{"formula": "TiAgZnGa", "sg": "P4mm", "xc": "PET-OMAD-S (machine-learned potential)", "formation energy [eV/atom]": -0.22}